hexagonal V5Sb3P in #193 was studied in PBE, where its formation energy equals -0.1 eV per atom.
rhombohedral CdPbTe2 in #166 was studied in PET-OMAD-S (machine-learned potential), where its formation energy equals -0.3 eV per atom.
rhombohedral GaNi3Mg2 in #166 was studied in LDA, where its formation energy equals -0.4 eV per atom.
Within MS2, triclinic Hf2N2O in #2 (remark: doubtful: it includes the strain energy of another functional's geometry) is found to have a formation energy of -2.2 eV per atom.
Within PBEsol, hexagonal NbTa2N3 in #189 is found to have a formation energy of -1.4 eV per atom.
Within PET-MAD-S 1.6 (machine-learned potential), ZnTe in P63/mmc is found to have a formation energy of -0.4 eV per atom. When ZnTe (F-43m) is measured, the formation enthalpy is -117.6 kJ/mol.
tetragonal NbAlBa2Se6 in #123 was studied in PBE, where its formation energy equals -1.2 eV per atom.
hexagonal Co6AlTa in #187 was studied in MACE-MPA-0 (machine-learned potential), where its formation energy equals -0.2 eV per atom.
quartz-type AlAsO4 was studied in r2SCAN, where its formation energy equals -2.2 eV per atom. In the lab, it shows a formation enthalpy of -1431.1 kJ/mol (298.15 K).
tetragonal LiInSe in #123 was studied in MS2 (remark: doubtful: it includes the strain energy of another functional's geometry), where its formation energy equals -0.5 eV per atom.
Within PBE+D3(BJ), trigonal Bi2SbTe3 in #156 is found to have a formation energy of -0.2 eV per atom.
trigonal Ge3Sn in #164 was studied in PET-MAD-S 1.6 (machine-learned potential), where its formation energy equals 0.1 eV per atom.
trigonal Sn2GeSeTe2 in #164 was studied in PBE, where its formation energy equals -0.3 eV per atom.
trigonal GaB3N2Sb2 in #156 was studied in rev-vdW-DF2, where its formation energy equals 0.3 eV per atom.
tetragonal HfTiPb2O6 in #123 was studied in PBE (remark: doubtful: it includes the strain energy of another functional's geometry), where its formation energy equals -2.3 eV per atom.
MoAs in P63/mmc was studied in PBE, where its formation energy equals -0.1 eV per atom.
Within PET-OMat-S (machine-learned potential), IrRhAl2 in P4/mmm is found to have a formation energy of -1.0 eV per atom.
hexagonal Ga2SbF in #187 was studied in rev-vdW-DF2, where its formation energy equals -0.6 eV per atom.
Within SevenNet-l3i5 (machine-learned potential), tetragonal NbTaHfSi3 in #107 is found to have a formation energy of -0.4 eV per atom.
Within PBE+D3(BJ), trigonal InLiI4 in #164 is found to have a formation energy of -0.9 eV per atom.
trigonal Mg3SSe2 in #156 was studied in SevenNet-0 (machine-learned potential), where its formation energy equals -1.3 eV per atom.
NiAs-type TiTe was studied in PBE (remark: doubtful: it includes the strain energy of another functional's geometry), where its formation energy equals -0.6 eV per atom.
Within PET-OMat-S (machine-learned potential), monoclinic Bi6AlGa5 in #8 is found to have a formation energy of 0.1 eV per atom.
Within PBE, zinc-blende SiGe in F-43m is found to have a formation energy of 0.0 eV per atom.
Within PBEsol, rhombohedral AlGa2ScO6 in #146 is found to have a formation energy of -2.6 eV per atom.
tetragonal SnInAg6 in #123 was studied in LDA (remark: doubtful: it includes the strain energy of another functional's geometry), where its formation energy equals 0.0 eV per atom.
cubic InSrLi3Te4 in #215 was studied in PBE, where its formation energy equals -0.8 eV per atom.
Within r2SCAN, ScRh3C in Pm-3m (remark: doubtful) is found to have a formation energy of -0.6 eV per atom.
Within PBE, trigonal Sn2NiAu in #162 is found to have a formation energy of -0.1 eV per atom.
Within r2SCAN, rhombohedral SnGe7Si2 in #160 is found to have a formation energy of 0.1 eV per atom.
LaYCo8B2 in P6/mmm was studied in PBE, where its formation energy equals -0.3 eV per atom.
orthorhombic Ni3Fe5 in #65 was studied in LDA (remark: doubtful), where its formation energy equals 0.0 eV per atom.